Computed values

Compound; Space group; Case; Theory; Remark; Result
TiWSe4; P2/m, monoclinic; -; r2SCAN+rVV10; -; average distance from the Ti site to its 6 nearest neighbors 2.541 angstrom
Rb2SeCl6; Fm-3m, cubic; -; vdW-DF-C09; -; "G_VRH 11.61 GPa; aggregate Young's modulus Y (VRH) 29.30 GPa; elastic tensor component C11 31.35 GPa; elastic tensor component C12 15.11 GPa; elastic tensor component C44 14.75 GPa"
MgScAlHfO6; R3; -; RPA@r2SCAN; -; heat of formation -3.5 eV atom⁻¹
Al4NP2Sb; P3m1, trigonal; -; DFT-HSE06; -; DOS within ~0.2 eV of EF 0.058 states/eV per atom
C12H16CdN2Se8; C2/m, monoclinic; -; r2SCAN+D3(BJ); -; average Se-site bond length (first coordination sphere) 1.610 angstrom
Mg3N2; P-3m1, trigonal; -3% (11-20) biaxial strain; BLYP; -; average electron effective mass 0.20 m0
Ba2SO; Cc, monoclinic; -; DFT-HSE06; -; "mass density 4.635 g cm⁻³; mean nearest-neighbour (NN) spacing 2.649 angstrom; unit-cell parameter a 8.542 angstrom; lattice constant b 14.90 angstrom; c lattice constant 7.949 angstrom; β (conventional cell) 113.9 degrees"
Ti3Nb3CN5; P3m1, trigonal; -; AM05; doubtful: it includes the strain energy of another functional's geometry; heat of formation -1.4 eV atom⁻¹